Calculated properties

Q: What does r2SCAN+rVV10 give for a surface Ni atom (bonded to 6 Al and 4 Ni, and to Mo of the adsorbate; 0.2 Å below the adsorbate-free surface's top heavy atom) beside reacted MoOCl4 (split into Cl3MoO (on Al and Ni) and Cl (on Al and Ni)) on clean NiAl(110) slab (adsorbed at an areal density of 1.08/nm²) (remark: other products may be lower)?
A: The shortest Ni-Al bond distance is 2.35 Å, the maximum Ni–Al bond length is 2.63 Å, the shortest Ni–Ni bond is 2.69 Å, the longest Ni–Ni bond is 3.03 Å and the r(Ni_surf–Mo_ads) is 2.26 Å.